Simulation summary

We ran hybrid DFT (HSE06) on a substitutional magnesium impurity at the boron site in hexagonal BN (at the measured lattice, charge 0, spin 1/2, about C1 symmetry, nucleus: B with 3 N at 1.42 to 1.45 Å, 1.42 Å from the atom with the most spin) (remark: in a test radical the isotropic part was over 25% off the all-electron value) and found that its isotropic ¹¹B hyperfine coupling a is -14.9 MHz and its axial ¹¹B hyperfine coupling b (A∥ = a + 2b) is 4.39 MHz.